Simulation summary

SevenNet-l3i5 (machine-learned potential) gives Y3Ge2 in P4/mbm a volume of 24.7 Å3/atom.